r²SCAN+rVV10 and r²SCAN gives As2O3 (P21) (remark: signs depend on the cell's orientation) a d14 of -3.8 pC/N, a d16 of -0.2 pC/N, a d21 of -2.0 pC/N, a d22 of 9.2 pC/N, a d23 of -2.6 pC/N and a d25 of -5.3 pC/N.
r²SCAN gives BaCaSn2O6 (Pmn21, no. 31) (remark: signs depend on the cell's orientation) a d15 of -3.1 pC/N, a d24 of -3.1 pC/N, a d31 of 1.2 pC/N, a d32 of -0.1 pC/N and a d33 of -2.3 pC/N.
r²SCAN gives Ca2ZnAs2 (Cmc21) (remark: signs depend on the cell's orientation) a d15 of -1.1 pC/N, a d24 of -11.5 pC/N, a d31 of -1.3 pC/N, a d32 of -14.2 pC/N and a d33 of 21.4 pC/N.
r²SCAN predicts that GaTaO4 (I41md, no. 109) (remark: signs depend on the cell's orientation) has a d15 of -3.7 pC/N, a d31 of 0.3 pC/N and a d33 of -2.3 pC/N.
r²SCAN predicts that Zn2SiO4 (I-42d) (remark: signs depend on the cell's orientation) has a d14 of -0.9 pC/N and a d36 of 12.2 pC/N.
r²SCAN gives Na6Pb3P4S16 (R3m) (remark: signs depend on the cell's orientation) a d15 of 5.3 pC/N, a d22 of 7.3 pC/N, a d31 of 4.1 pC/N and a d33 of 7.2 pC/N.
r²SCAN+rVV10 and r²SCAN gives Ag2HgI4 (P-42m, no. 111) (remark: signs depend on the cell's orientation) a d14 of -41.4 pC/N and a d36 of -51.3 pC/N.
r²SCAN predicts that Na2Ca2(CO3)3 (Amm2, no. 38) (remark: signs depend on the cell's orientation) has a d15 of 3.1 pC/N, a d24 of 2.9 pC/N, a d31 of 0.9 pC/N, a d32 of 1.4 pC/N and a d33 of -2.1 pC/N.
r²SCAN+rVV10 and r²SCAN gives GeSbF5 (P1, no. 1) (remark: signs depend on the cell's orientation) a d31 of 8.8 pC/N, a d32 of -8.7 pC/N, a d33 of -30.7 pC/N, a d34 of 17.1 pC/N, a d35 of 2.6 pC/N and a d36 of -0.1 pC/N.
r²SCAN gives SrNbVO6 (P3, no. 143) (remark: signs depend on the cell's orientation) a d11 of -4.4 pC/N, a d14 of -6.0 pC/N, a d15 of 11.1 pC/N, a d22 of 2.6 pC/N, a d31 of 0.6 pC/N and a d33 of 1.8 pC/N.
r²SCAN+U and HSE06 predicts that Sr3HfV2O9 (C2, no. 5) (remark: signs depend on the cell's orientation) has a d34 of 11.1 pC/N and a d36 of 5.9 pC/N.
r²SCAN predicts that PtGaTaO6 (P42nm, no. 102) (remark: signs depend on the cell's orientation) has a d15 of 0.4 pC/N, a d31 of 0.4 pC/N and a d33 of -1.4 pC/N.
r²SCAN gives chalcopyrite BeSiAs2 (I-42d, no. 122) (remark: signs depend on the cell's orientation) a d14 of -2.3 pC/N and a d36 of -2.1 pC/N.
r²SCAN predicts that Y2Cu2O2SeS (P4mm, no. 99) (remark: signs depend on the cell's orientation) has a d15 of 14.1 pC/N, a d31 of 0.2 pC/N and a d33 of 1.5 pC/N.
r²SCAN+U and HSE06 predicts that BaMnF5 (P212121, no. 19) (remark: signs depend on the cell's orientation) has a d14 of 4.7 pC/N, a d25 of 0.5 pC/N and a d36 of 0.5 pC/N.
r²SCAN+rVV10 and r²SCAN predicts that GeP2S6 (R3) (remark: signs depend on the cell's orientation) has a d11 of -0.1 pC/N, a d14 of -3.3 pC/N, a d15 of 5.8 pC/N, a d22 of -3.5 pC/N, a d31 of -0.2 pC/N and a d33 of 1.4 pC/N.
r²SCAN predicts that Y2AgBiO6 (R3) (remark: signs depend on the cell's orientation) has a d11 of -0.8 pC/N, a d14 of 2.9 pC/N, a d15 of 2.0 pC/N, a d22 of -0.1 pC/N, a d31 of 0.0 pC/N and a d33 of -13.3 pC/N.
r²SCAN+U and HSE06 gives YFe(AsO4)2 (I-4m2) (remark: signs depend on the cell's orientation) a d15 of 13.4 pC/N and a d31 of -0.2 pC/N.
r²SCAN gives Co4SnS8 (F-43m, no. 216) (remark: signs depend on the cell's orientation) a d14 of 0.9 pC/N.
r²SCAN+rVV10 and r²SCAN gives ZnInAlSe4 (I-4, no. 82) (remark: signs depend on the cell's orientation) a d14 of 5.8 pC/N, a d15 of 1.1 pC/N, a d31 of 1.1 pC/N and a d36 of 4.9 pC/N.
r²SCAN+rVV10 and r²SCAN predicts that Mg2HgSe3 (Cc, no. 9) (remark: signs depend on the cell's orientation) has a d31 of 3.5 pC/N, a d32 of 3.2 pC/N, a d33 of -6.5 pC/N and a d35 of 0.3 pC/N.
r²SCAN predicts that Sc3AlO6 (Cmc21, no. 36) (remark: signs depend on the cell's orientation) has a d15 of 6.7 pC/N, a d24 of 7.6 pC/N, a d31 of -0.5 pC/N, a d32 of -1.6 pC/N and a d33 of 2.0 pC/N.
r²SCAN and PBEsol+U gives La3AlCrS7 (P21) (remark: signs depend on the cell's orientation) a d34 of 3.4 pC/N and a d36 of -2.0 pC/N.
r²SCAN+U and HSE06 predicts that MgV5O12 (P1, no. 1) (remark: signs depend on the cell's orientation) has a d31 of 1.5 pC/N, a d32 of -0.6 pC/N, a d33 of 0.4 pC/N, a d34 of -2.0 pC/N, a d35 of -0.1 pC/N and a d36 of -0.4 pC/N.